MgZnCdHgSe4 (Pm) by DFT-LDA -> formation enthalpy -0.64 eV/atom
Al3P2As (#31) by r2SCAN+D3(BJ) (remark: doubtful: it includes the strain energy of another functional's geometry) -> formation enthalpy -0.68 eV/atom
C14 TaCo2 (#194) by PET-OMat-S (machine-learned potential) -> formation enthalpy -0.22 eV/atom
SiGe2C2 (Cm) by DFT (PBEsol) (remark: doubtful: it includes the strain energy of another functional's geometry) -> formation enthalpy 0.77 eV/atom
cotunnite-type thorium disulphide by DFT (PBEsol) -> formation enthalpy -2.08 eV/atom; vs measured: formation enthalpy = -627 kJ/mol (orthorhombic)
cubic caesium hexafluoroaluminate by SevenNet-l3i5 (machine-learned potential) -> formation enthalpy -3.19 eV/atom
NbIrSi (#62) by r2SCAN meta-GGA -> formation enthalpy -0.94 eV/atom
Pt10In2AsP (#47) by DFT (PBE) (remark: doubtful: it includes the strain energy of another functional's geometry) -> formation enthalpy -0.35 eV/atom
Mg2Zn2TeSe3 (R3m) by MACE-MPA-0 (machine-learned potential) -> formation enthalpy -0.86 eV/atom
lanthanum aluminium oxide (#12) by SevenNet-l3i5 (machine-learned potential) -> formation enthalpy -3.18 eV/atom; vs measured: La2Al2O6 (R-3c): formation enthalpy = -3588 kJ/mol, or -3.7185 eV/atom (298 K)
Mg6TeSeO12 (R-3) by MACE-MPA-0+D3(BJ) (machine-learned potential) -> formation enthalpy -2.28 eV/atom
Pd6Si2Ge (#174) by r2SCAN meta-GGA (remark: doubtful: it includes the strain energy of another functional's geometry) -> formation enthalpy -0.65 eV/atom
CoNiSi2 (#25) by DFT-LDA (remark: doubtful: it includes the strain energy of another functional's geometry) -> formation enthalpy -0.46 eV/atom
LaVN2F2 (#74) by PW91 -> formation enthalpy -2.31 eV/atom
HfZrS4 (#12) by PET-OMat-S+D3(BJ) (machine-learned potential) -> formation enthalpy -1.69 eV/atom
NaLiTaNbO6 (R3) by LAK (remark: doubtful: it includes the strain energy of another functional's geometry) -> formation enthalpy -2.87 eV/atom